DFT results

(0 1 0) ordered Sc0.5Ga0.5N surface (Pmmn, no. 59), 9.0 Å thick layer; revPBE (remark: doubtful: it includes the strain energy of another functional's geometry); surface energy σ 0.70 J m-2
Ru3AlSi2 (P-3m1, no. 164); PET-OMAD-S (machine-learned potential); VRH shear modulus G 110.8 GPa; Hill Young's modulus E_H 286.9 GPa; highest zone-center phonon frequency of the computed cell 352.5 cm⁻¹; E_mix (ref. RuAl and RuSi, both Pm-3m) -69.90 meV atom⁻¹; VRH Poisson's ratio 0.295; polycrystalline longitudinal sound velocity 6.663 km/s